{"formula": "MgScNi", "sg": "I4mm", "xc": "PBEsol+DMFT", "maximum PM-phase persistent d-shell moment [Bohr magnetons]": 0.047, "maximum equal-time d-shell moment [Bohr magnetons]": 0.960, "quasiparticle mass enhancement 1/Z": 1.099}